First-principles data

With r2SCAN, we obtain for ZrNiGe (P4/nmm) a reflectance at 589 nm of 51.86 %, a refractive index n (λ = 589 nm) of 2.906, an imaginary part of the refractive index at 589 nm of 2.981, a refractive index n (λ = 193 nm) of 1.963 and an imaginary part of the refractive index at 193 nm of 2.377.
With PBEsol, we obtain for STeTl (P21/c) a reflectance at 589 nm of 52.11 %, a refractive index n (λ = 589 nm) of 3.643, an imaginary part of the refractive index at 589 nm of 2.978, a refractive index n (λ = 193 nm) of 1.500 and an imaginary part of the refractive index at 193 nm of 1.843.
Calculations on nickel silicide (NiSi) (Pmmn) with r2SCAN yield a reflectance at 589 nm of 51.88 %, a refractive index n (λ = 589 nm) of 3.351, an imaginary part of the refractive index at 589 nm of 2.988, a refractive index n (λ = 193 nm) of 1.877 and an imaginary part of the refractive index at 193 nm of 2.662. Measurements on NiSi (Pnma) find a refractive index of 2.599 (at 619.9 nm, polycrystalline film).
Calculations on GeSc4Se2Sn (P2/m) with r2SCAN yield a reflectance at 589 nm of 43.73 %, a refractive index n (λ = 589 nm) of 3.009, an imaginary part of the refractive index at 589 nm of 2.306, a refractive index n (λ = 193 nm) of 1.449 and an imaginary part of the refractive index at 193 nm of 1.785.
With PBEsol, we obtain for Hf2Ti6SiGe3 (C2) a reflectance at 589 nm of 54.62 %, a refractive index n (λ = 589 nm) of 3.232, an imaginary part of the refractive index at 589 nm of 3.252, a refractive index n (λ = 193 nm) of 1.643 and an imaginary part of the refractive index at 193 nm of 2.525.
Calculations on chromium silicide (CrSi2) (Fddd) (+2.25% shear strain between [010] and [100]) with PBEsol yield a reflectance at 589 nm of 47.80 %, a refractive index n (λ = 589 nm) of 4.028, an imaginary part of the refractive index at 589 nm of 2.363, a refractive index n (λ = 193 nm) of 2.073 and an imaginary part of the refractive index at 193 nm of 3.969. Experiment gives CrSi2 (P6222) a refractive index of 0.946 (at 163.1 nm, polycrystalline film, synchrotron ellipsometry).
With TASK, we obtain for magnesium copper zinc oxide (MgCu2ZnO4) (Pmm2) (remark: doubtful) a reflectance at 589 nm of 12.38 %, a refractive index n (λ = 589 nm) of 1.790, an imaginary part of the refractive index at 589 nm of 0.623, a refractive index n (λ = 193 nm) of 1.701 and an imaginary part of the refractive index at 193 nm of 0.863.
With PBEsol, we obtain for TaFeGa5 intermetallic (P4/mmm) (-0.75% biaxial strain in the (001) plane) a reflectance at 589 nm of 52.09 %, a refractive index n (λ = 589 nm) of 3.290, an imaginary part of the refractive index at 589 nm of 3.010, a refractive index n (λ = 193 nm) of 1.317 and an imaginary part of the refractive index at 193 nm of 3.116.